Within r2SCAN ΔSCF on r2SCAN+rVV10 geometries, a surface Ta atom (bonded to 5 N, and to Cl of the adsorbate; 0.6 Å below the adsorbate-free surface's top heavy atom; one of 3 alike) beside intact adsorbed SiCl4 on distorted, bare (100) slab of cubic TaN (coverage 0.65 per nm²) (remark: its lab check passed, but had no case like this; the thin slab distorts; the surface is metastable, as it has a lower form; partly dissociated, with a bond stretched by over 18%; the slab is probably too thin, so it may be 0.4 eV off; at best metastable, as a reacted form is lower) is found to have a Ta 4f7/2 relative binding energy (substrate line set to zero) of -0.12 eV, a Ta 4f7/2 XPS shift due to initial-state effects, measured from the substrate's own peak of -0.23 eV and a final-state (screening) contribution to the Ta 4f7/2 binding energy shift from the substrate line of 0.11 eV.